Simulation summary

B1 titanium monocarbide (+1.5% biaxial strain in the (001) plane) was studied in PBEsol, where its DOS within ~0.2 eV of E_F equals 0.152 states/eV per atom, its average v_F equals 5.597 10⁵ m/s, its ΔE vs. the undeformed cell equals 7.933 meV per atom and its average in-plane stress (tensile positive) equals 8.483 GPa.